First-principles data

## LaAsTe(101) with a V2AlC(10-10) overlayer
r2SCAN+rVV10 results
shortest nearest-neighbor distance across the interface: 2.40 Å
potential step due to the interface dipole: 0.467 eV

## LaOS(110) with a Ta(110) overlayer
r2SCAN+rVV10 results
shortest nearest-neighbor distance across the interface: 1.99 Å
potential step due to the interface dipole: 2.82 eV

## CaSnF6(01-12) with a ScPt(110) overlayer
r2SCAN+rVV10 results
shortest nearest-neighbor distance across the interface: 1.98 Å
potential step due to the interface dipole: -0.332 eV

## ZnGeAs2(110) with a Pd3Sn(110) overlayer
r2SCAN+rVV10 results
shortest nearest-neighbor distance across the interface: 2.37 Å
potential step due to the interface dipole: -0.446 eV

## Cu2GeS3(010) with an YIr2(110) overlayer
r2SCAN+rVV10 results
shortest nearest-neighbor distance across the interface: 2.23 Å
potential step due to the interface dipole: -0.494 eV

## GdScO3(100) with a VIr3(110) overlayer
r2SCAN+rVV10 results
shortest nearest-neighbor distance across the interface: 1.81 Å
potential step due to the interface dipole: 0.738 eV

## Cmcm ScGe(010) on R3m BaTiO3(11-20)
r2SCAN+rVV10 results
shortest nearest-neighbor distance across the interface: 1.96 Å
potential step due to the interface dipole: -0.721 eV

## PrOBr(001) with a Pt(100) overlayer
r2SCAN+rVV10 results
shortest nearest-neighbor distance across the interface: 2.62 Å
potential step due to the interface dipole: 1.24 eV

## cubic C(111) with a ZrS2(0001) overlayer
r2SCAN+rVV10 results
shortest nearest-neighbor distance across the interface: 1.78 Å

## Bi2Te3(0001) with a TaN(10-11) (P-6m2) overlayer
r2SCAN+rVV10 results
shortest nearest-neighbor distance across the interface: 2.82 Å

## Ge(111) with an AlB2-type YSi2(11-20) overlayer
r2SCAN+rVV10 results
shortest nearest-neighbor distance across the interface: 2.45 Å
potential step due to the interface dipole: -1.16 eV

## Im-3m Nb(110) on I4/mcm AgAuF4(100)
r2SCAN+rVV10 results
shortest nearest-neighbor distance across the interface: 2.05 Å
potential step due to the interface dipole: -1.47 eV

## HfGeO4(112) with a Tl(0001) overlayer
r2SCAN+rVV10 results
shortest nearest-neighbor distance across the interface: 2.48 Å
potential step due to the interface dipole: -1.62 eV

## SrCaSn(100) with a Mg(10-10) overlayer
r2SCAN+rVV10 results
shortest nearest-neighbor distance across the interface: 3.15 Å
potential step due to the interface dipole: 1.66 eV

## CsHgF3(100) with an Os(0001) overlayer
r2SCAN+rVV10 results
shortest nearest-neighbor distance across the interface: 2.00 Å
potential step due to the interface dipole: 0.930 eV

## Pm-3m YMg(110) on F-43m GaP(110)
r2SCAN+rVV10 results
shortest nearest-neighbor distance across the interface: 2.72 Å
potential step due to the interface dipole: -0.776 eV